{"formula": "(10-10)-oriented IrSi surface", "sg": "#194", "xc": "DFT-PBE", "surface energy σ [J/m^2]": 1.37}
{"formula": "TiRhAs", "sg": "Pnma", "xc": "DFT-r2SCAN", "computed energy gap [eV]": 0.00}